First-principles data

Crystal & Symmetry & Method & Calculated bandgap [eV] \\
\hline
orthorhombic LaPTe & No. 62 & optPBE-vdW & 0.00 \\